First-principles data

phosphosilicate glass with one P to eight Si (modelled as Si32P4O74), reaction P=O + HF → P(F)-OH of one molecule with one P=O bond, at one 1.45 Å bond picked as typical, with the attacked P bonded to O at 1.45, O at 1.57, O at 1.57 and O at 1.58 Å, and the double bond's O to 1 P, in the product
functional: r2SCAN+rVV10
remark: the glass is a bond-switching model
distance from the attacked P to the double bond's O: 1.59 Å
P(attacked)–F(molecule) distance: 1.68 Å
interatomic distance between the reacting molecule's F and the migrating H: 2.00 Å
distance from the double bond's O to the transferred H: 0.97 Å

α-cristobalite SiO$_{2}$(101) surface with 4.9 single silanols/nm², etch step (*O)Si(CH3)3 + HF(g) + NH3(g) → *OH + NH3(g) + SiF(CH3)3(g) (HF breaking the last Si-O back bond, with NH3 as the proton's relay), A$_{cell}$ = 1.63 nm²
functional: r2SCAN+rVV10
ΔE$_{ZPE}$ (coadsorption of both molecules, before reaction): 0.20 eV

amorphous In-Ga-Zn oxide (In:Ga:Zn = 2:1:2), O atom (bonded to 1 In and 3 Zn; 3.81 Å from the defect) at an O vacancy holding one H (charge -1; as H on metal; the missing O was bonded to 2 In and 2 Zn; nearest metals In at 2.2 Å, In at 2.2 Å, Zn at 2.5 Å, Zn at 2.9 Å and Zn at 3.0 Å)
functional: LAK on r2SCAN geometries
remark: such values missed their lab check; a learned potential made the glass; it may ionize in a larger cell; metals trap two of the electrons, and in HSE06 such forms are almost never as stable as charge +1; includes a lasting rearrangement of the glass
NQCC C_Q for ¹⁷O: 1.36 MHz

pristine amorphous HfO$_{2}$ surface, reaction Hf(acnac)* + Hacnac(g) → Hf(acnac)2* + H* (on O) (acnac = 4-iminopent-2-en-2-olate) at a top Hf atom (originally bonded to 5 O), 1.19 nm² slab cell
functional: rev-vdW-DF2//r2SCAN+rVV10
remark: not checked against measurements; a state may be metastable; one patch of a glass that a learned potential made
reaction energy of ligand uptake: -0.52 eV